HSE06-D3(BJ)//r²SCAN+rVV10 predicts that the reaction O-Ti(C5H5)(NMe2)2* + O3 → O-Ti(NMe2)2(C5H5O3)* (oxidant's insertion; following O-H* + TiCp(NMe2)3 → O-Ti(C5H5)(NMe2)2* + HNMe2; the grafted Ti is bonded to one O of the surface) on α-cristobalite SiO2(101) with 4.9 single Si-OH groups per nm² (1.63 nm² cell) (remark: not checked against measurements; a higher saddle may lie on the way; an electron probably moves on adsorption; one determinant describes ozone poorly; the surface has already gained unpaired spins) has an activation barrier (from the adsorbed state) of 1.08 eV.
ωB97M-V//r²SCAN+rVV10 with a CCSD(T) cluster correction gives the reaction GeH3SiH3(g) + H* → GeH3* + SiH4(g) (exchange with a surface group; the molecule's Ge atom gives one of its own H atoms to the leaving group, and takes the surface's) at a surface Ge atom on H-terminated Ge(001)-(2×1) (2.56 nm² cell) (remark: not checked against measurements; the saddle covers only part of the step) an activation barrier (from the adsorbed state) of 1.64 eV, a transition-state energy (relative to the separated reactants) of 1.13 eV, a reverse barrier (from the adsorbed products) of 1.89 eV and an overall barrier (largest rise from any state to a later one, desorption included) of 1.64 eV.
RPBE//r²SCAN+rVV10 predicts that the etch step (*Si)SiCl3 + *Si-Cl → *Si-*Si + SiCl4(g) (SiCl4 leaving, with a neighbour's Cl; once the site has reacted with 2 Cl2) on Cl-terminated Si(100)-(2×1), one Cl per dimer atom (1.18 nm² cell) (remark: r2SCAN+rVV10 missed its lab check on barriers; includes the strain of a crowded layer) has an activation barrier (from an intermediate) of 0.11 eV.